Computed values

Calculations on neutral V_Ga (site 7 of 8) in Ga8Te4SeS3 [Pm] (32-atom cell, from the pure elements) with HSE06+D3(BJ) (remark: doubtful: it includes the strain energy of another functional's geometry) yield a ΔEf of 2.43 eV.